* ordered Mg₀.₅Zn₀.₅O in No. 26: r2SCAN G 46.1 GPa, elastic modulus (E) 124 GPa, lateral contraction ratio ν 0.35, density 4.28 g/cc, modulus of hydrostatic compression 136 GPa, AU 0.01
* Sc₂RuCu in No. 123: r2SCAN ΔHf -0.49 eV atom⁻¹